Calculated properties

At the DFT-r2SCAN level, ZnCdMgSe₂S in No. 5 (remark: doubtful: it includes the strain energy of another functional's geometry) shows a ΔH_mix relative to MgCdZnS₃ (Imm2) and MgCdZnSe₃ (Imm2) of 7.233 meV/atom.